Calculations on gaseous ReO2(NH2) (name: amidodioxorhenium) with ωB97M-V//ωB97X-D3(BJ) yield a Re-centred 5d character of the orbital holding the additional electron in the structurally relaxed anion of 71 %, an O-centred 2p character of the orbital holding the additional electron in the structurally relaxed anion of 16 %, a Re-centred 6s character of the orbital holding the additional electron in the structurally relaxed anion of 6 %, a fraction of the excess-electron orbital not spanned by the occupied free-atom shells at the anion equilibrium geometry of 4 % and a root-mean-square orbital radius r_rms of the excess electron (relaxed anion) of 1.4 Å.